First-principles data

When gaseous SOCl2 (name: thionyl chloride) is calculated with ωB97X-D3(BJ), the S-O distance is 1.434 Å, the S-Cl distance (center to ligand) is 2.060 Å, the Cl-S-Cl angle is 97 degrees and the Cl-S-O angle is 107 degrees.

We ran ωB97X-D3(BJ) on gaseous HSO2⁻ (singlet, anion of: hydridodioxosulfur) and found that its S-O distance (center to ligand) is 1.499 Å, its S-H distance is 1.412 Å, its H-S-O angle is 100 degrees and its O-S-O angle is 114 degrees.